DFT results

BaSrCu$_4$ (Immm)
functional: r²SCAN
hyperbolic spectral bandwidth Δ(ħω): 0.00 eV
average imaginary part of the interband relative permittivity (800–2500 nm): 26

Sc$_6$NiCu$_5$ (Cmmm)
functional: r²SCAN
hyperbolic spectral bandwidth Δ(ħω): 0.00 eV
average imaginary part of the interband relative permittivity (800–2500 nm): 20